Within r2SCAN with half a core hole, an O atom (neighbours Ga at 1.94 Å (which has 5 O), Ga at 1.99 Å (5 O), In at 2.24 Å (5 O), In at 2.30 Å (6 O); 1.74 Å from the defect) at an O vacancy (charge +2; the missing O was bonded to 3 Ga; nearest metals Ga at 1.7 Å, Ga at 2.1 Å, Ga at 2.7 Å, Ga at 2.7 Å and In at 3.3 Å) in a-InGaZnO4 (cooling rate 3 K/ps) (remark: such values missed their lab check; a learned potential made the glass; includes a lasting rearrangement of the glass) is found to have a defect-induced shift of the same atom's O K-edge onset of 0.34 eV and an O K-edge XAS spectral centroid relative to that of the same atom in the absence of the defect of 0.10 eV.